Simulation summary

Q: What does HSE06 ΔSCF on r2SCAN geometries give for Ge on N's site in beta-Si3N4 (space group P63/m) (charge +3, on the N site with 3 Si at 1.73 to 1.74 Å, atom: N with 4 Si at 1.85 to 1.87 Å, 4.5 Å from the defect) (remark: such values missed their lab check)?
A: The N 1s BE shift referenced to the same crystallographic site in the pristine host is 2.96 eV and the N 1s core-level binding energy shift relative to the average over N sites in the perfect crystal is 3.06 eV.